Computed values

Calculations on rhombohedral Mn3Co2Te6 (R-3, No. 148) with TM (remark: doubtful: it includes the strain energy of another functional's geometry) yield a formation energy per atom of -0.18 eV atom⁻¹.
Calculations on tetragonal W4Pt4AgAu3 (I4mm, No. 107) with r2SCAN yield a formation energy per atom of -0.12 eV atom⁻¹.
With MACE-MPA-0 (machine-learned potential), we obtain for monoclinic Sr3PbCu2O6 (C2, No. 5) a formation energy per atom of -1.91 eV atom⁻¹.
With MACE-MPA-0 (machine-learned potential), we obtain for tetragonal Au4In2SnSb (I4/mmm, No. 139) a formation energy per atom of -0.14 eV atom⁻¹.
Calculations on tetragonal MnCoRh2Al4 (I4mm, No. 107) with MACE-MPA-0 (machine-learned potential) yield a formation energy per atom of -0.75 eV atom⁻¹.
Calculations on an isolated sheet of tetragonal VSiTe (P4/nmm, No. 129) (1 layer) with PET-MAD-S 1.6 (machine-learned potential) (remark: doubtful: it includes the strain energy of another functional's geometry) yield a formation energy per atom of -0.38 eV atom⁻¹.
Calculations on monoclinic ordered Cd0.2Zn0.8Se0.4Te0.6 (Cm, No. 8) with PET-OMAD-S (machine-learned potential) yield a formation energy per atom of -0.48 eV atom⁻¹.
With r2SCAN, we obtain for GeP (R-3m) (remark: doubtful: it includes the strain energy of another functional's geometry) a formation energy per atom of -0.01 eV atom⁻¹. In experiments on GeP (C2/m), the formation enthalpy is -21 kJ/mol (298.15 K).
Calculations on rhombohedral MnIr2Al4 (R-3m, No. 166) with HSE06 (remark: doubtful: it includes the strain energy of another functional's geometry) yield a formation energy per atom of -0.87 eV atom⁻¹.
Calculations on tetragonal AgZnPO4 (I-4, No. 82) with SevenNet-0 (machine-learned potential) yield a formation energy per atom of -1.66 eV atom⁻¹.
With r2SCAN+rVV10, we obtain for NiCu8 (I4/mmm) a formation energy per atom of 0.01 eV atom⁻¹.
With PET-MAD-S 1.6 (machine-learned potential), we obtain for KCaBrI2 (P21/m) a formation energy per atom of -2.05 eV atom⁻¹.
Calculations on CoCuPt2NiAl5 (Amm2) with HSE06 yield a formation energy per atom of -0.75 eV atom⁻¹.
Calculations on Rh5Zn4Si (P4/mmm) with optB86b-vdW (remark: doubtful: it includes the strain energy of another functional's geometry) yield a formation energy per atom of -0.49 eV atom⁻¹.
Calculations on FeRu3Zn12 (Amm2) with PET-OMat-S (machine-learned potential) yield a formation energy per atom of -0.10 eV atom⁻¹.
Calculations on rhombohedral YHfN2 (R-3m, No. 166) with SevenNet-0 (machine-learned potential) yield a formation energy per atom of -1.78 eV atom⁻¹.
Calculations on hexagonal ordered Hf0.5Zr0.5N (P63/mmc, No. 194) with HSE06 (remark: doubtful: it includes the strain energy of another functional's geometry) yield a formation energy per atom of -1.87 eV atom⁻¹.
With PET-OMat-S (machine-learned potential), we obtain for VAu (P21/m) a formation energy per atom of -0.01 eV atom⁻¹.
With LDA, we obtain for Cd2As2O7 (P-1) (remark: doubtful: it includes the strain energy of another functional's geometry) a formation energy per atom of -1.42 eV atom⁻¹.
With r2SCAN-L, we obtain for trigonal AlGeTe3 (P-31m, No. 162) (remark: doubtful: it includes the strain energy of another functional's geometry) a formation energy per atom of -0.29 eV atom⁻¹.
With HSE06, we obtain for monoclinic K4CuAgSb2 (C2/m, No. 12) a formation energy per atom of -0.44 eV atom⁻¹.
With vdW-DF-cx, we obtain for tetragonal ScZr4Ru5 (P4/mmm, No. 123) (remark: doubtful: it includes the strain energy of another functional's geometry) a formation energy per atom of -0.67 eV atom⁻¹.
Calculations on monoclinic Hf2TiSe4Te2 (C2/m, No. 12) with r2SCAN+D3(BJ) yield a formation energy per atom of -1.26 eV atom⁻¹.
Calculations on rhombohedral CoNi3 (R-3m, No. 166) with PBEsol yield a formation energy per atom of -0.01 eV atom⁻¹.